{"compound": "hexagonal YThAl6", "space_group": "P-6m2, No. 187", "method": "DFT-r2SCAN", "Fermi-level density of states [per eV per atom]": 0.17}